harmonic transition-state theory on rev-vdW-DF2 run on surface step H₂O* + O* → 2 OH* on the Rh(211) surface at a preadsorbed O coverage of 7.5 nm⁻², supercell area of 1.07 nm² (remark: this method missed its lab check on clean surfaces' barriers; the layer rearranges into a higher form than its reference, and a lower one may exist) finished: log10 of the forward rate constant in site⁻¹ s⁻¹ at 200 °C and unit coverages = 11.3, log10 of the forward rate constant in site⁻¹ s⁻¹ at 300 °C and unit coverages = 11.5, log10 of the forward rate constant in site⁻¹ s⁻¹ at 400 °C and unit coverages = 11.5, log10 of the reverse rate constant in s⁻¹ at 300 °C, per site at unit coverages = 5.8